DFT results

DFT-PBEsol predicts that Mn5B3 [No. 69] has a lattice constant a of 7.491 Å, a lattice constant b of 7.492 Å and a lattice constant c of 9.844 Å.
DFT (r2SCAN) predicts that SnFeLa2O6 [No. 148] (remark: not the ground state) has a lattice constant a of 5.810 Å, a lattice constant c of 13.41 Å, a density of 6.966 g/cm³, a mean distance to the nearest neighbour of 2.127 Å and a shortest distance between two atoms of 2.056 Å.
r2SCAN+D3(BJ) predicts that As substituting for S (site 1 of 8) in TaW2MoS8 [Cm] (1 in 32) has a lattice constant a of 25.04 Å, a lattice constant b of 3.220 Å, a lattice constant c of 5.578 Å, a mean distance from the doped site to its 3 nearest neighbours of 2.538 Å and a change in volume per atom of 0.046 %.
DFT-PBEsol predicts that Pd at the Ni position (Pd_Ni) in L12 FeNi3 [No. 221] (1/24 substitution) has a lattice constant a of 3.505 Å, a mean distance from the doped site to its 12 nearest neighbours of 2.524 Å and a change in volume per atom of 1.463 %.
DFT (r2SCAN) predicts that InCu4La [No. 216] has a lattice constant a of 7.364 Å.
DFT (r2SCAN) gives Zn2Pt3 [No. 123] a lattice constant a of 2.816 Å, a lattice constant c of 18.14 Å, a density of 16.54 g/cm³, a mean distance to the nearest neighbour of 2.667 Å and a shortest distance between two atoms of 2.633 Å.
DFT (r2SCAN) gives Hf at the Ta position (Hf_Ta) (site 2 of 2) in TiTa4C5 [No. 166] (1/16 substitution) a lattice constant a of 3.146 Å, a lattice constant c of 38.45 Å, a mean distance from the doped site to its 6 nearest neighbours of 2.260 Å and a change in volume per atom of 0.520 %.
DFT (r2SCAN) gives Al at the Pt position (Al_Pt) (site 1 of 2) in PtRh2Y [No. 12] (1/9 substitution) a lattice constant a of 9.154 Å, a lattice constant b of 5.282 Å, a lattice constant c of 9.173 Å, a mean distance from the doped site to its 6 nearest neighbours of 2.576 Å and a change in volume per atom of -0.140 %.
r2SCAN+D3(BJ) predicts that HfTe2 [No. 186] has a lattice constant a of 3.971 Å and a lattice constant c of 13.73 Å.
DFT (r2SCAN) predicts that As substituting for Sn (site 2 of 2) in ScRu4Sn3 [I4/mmm] (1 in 12) has a lattice constant a of 4.500 Å, a lattice constant c of 12.71 Å, a mean distance from the doped site to its 8 nearest neighbours of 2.651 Å and a change in volume per atom of -0.923 %.
DFT (r2SCAN) gives Ga3Cu3Se2Te4 [No. 9] a lattice constant a of 20.36 Å, a lattice constant b of 8.340 Å, a lattice constant c of 7.184 Å and a β of the conventional cell of 90.30 °.
DFT (r2SCAN) gives Co at the Mn position (Co_Mn) in MnCs2F5 [No. 123] (1/4 substitution) (remark: not the ground state) a lattice constant a of 6.457 Å, a lattice constant c of 4.144 Å and a change in volume per atom of -0.315 %.
DFT (r2SCAN) gives Ge at the Al position (Ge_Al) (next to 7 Al, 3 Ir and 1 V) in Al8Ir2V [No. 71] (1/32 substitution) a lattice constant a of 3.974 Å, a lattice constant b of 7.444 Å, a lattice constant c of 11.11 Å, a mean distance from the doped site to its 11 nearest neighbours of 2.741 Å and a change in volume per atom of 0.015 %.
DFT (r2SCAN) gives Cu at the Al position (Cu_Al) in B2 AlRu (1/16 substitution) a lattice constant a of 2.979 Å, a mean distance from the doped site to its 8 nearest neighbours of 2.556 Å and a change in volume per atom of -0.317 %.
DFT-PBEsol predicts that Sn at the Pb position (Sn_Pb) in CrPbCs2Cl6 [No. 87] (1/4 substitution) has a lattice constant a of 7.432 Å, a lattice constant c of 10.48 Å, a mean distance from the doped site to its 6 nearest neighbours of 2.782 Å and a change in volume per atom of -0.660 %.
DFT (r2SCAN) predicts that RhIr3Y2 [No. 166] has a lattice constant a of 5.331 Å and a lattice constant c of 13.04 Å.
DFT (r2SCAN) predicts that Fe3Pt4In [Pmmm] has a lattice constant a of 3.798 Å, a lattice constant b of 3.965 Å, a lattice constant c of 7.874 Å, a density of 14.88 g/cm³, a mean distance to the nearest neighbour of 2.668 Å and a mean distance from Fe to its 12 nearest neighbours of 2.740 Å.
DFT (r2SCAN) predicts that P at the Bi position (P_Bi) in rhombohedral AlBiO3 [No. 161] (1/8 substitution) has a lattice constant a of 5.363 Å, a lattice constant c of 13.49 Å, a mean distance from the doped site to its 6 nearest neighbours of 2.238 Å and a change in volume per atom of 1.027 %.
DFT (r2SCAN) predicts that Sn at the Sb position (Sn_Sb) in PdCa6Sb2 [No. 189] (Sn doping level: 25%) has a lattice constant a of 8.325 Å, a lattice constant c of 4.552 Å, a mean distance from the doped site to its 9 nearest neighbours of 3.314 Å and a change in volume per atom of 0.567 %.
DFT (r2SCAN) gives ordered Zr0.5Ti0.5N [No. 99] a lattice constant a of 3.140 Å and a lattice constant c of 13.30 Å.
DFT (r2SCAN) predicts that Fe at the Cu position (Fe_Cu) in SnCdCu2Te4 [No. 121] (Fe doping level: 25%) has a lattice constant a of 6.277 Å, a lattice constant c of 12.46 Å, a mean distance from the doped site to its 4 nearest neighbours of 2.622 Å and a change in volume per atom of 1.436 %.
DFT (r2SCAN) gives Hf at the Sc position (Hf_Sc) in Ag3Sc2Mg2 [No. 166] (1/8 substitution) a lattice constant a of 4.825 Å, a lattice constant c of 21.32 Å, a mean distance from the doped site to its 10 nearest neighbours of 2.990 Å and a change in volume per atom of -0.201 %.
DFT (r2SCAN) predicts that Sn4AlAg3Sr2 [No. 115] has a lattice constant a of 4.539 Å and a lattice constant c of 12.25 Å.
DFT (r2SCAN) predicts that Au at the Cu position (Au_Cu) (site 5 of 5) in Cu11NiPt4 [No. 69] (1/22 substitution) has a lattice constant a of 7.425 Å, a lattice constant b of 7.334 Å, a lattice constant c of 14.84 Å, a mean distance from the doped site to its 12 nearest neighbours of 2.677 Å and a change in volume per atom of 1.621 %.